First-principles data

Q: What does DFT (r2SCAN) give for Co4 In1 (I4/m)?
A: The average QTAIM charge of Co is -0.07 e and the average QTAIM charge of In is 0.28 e.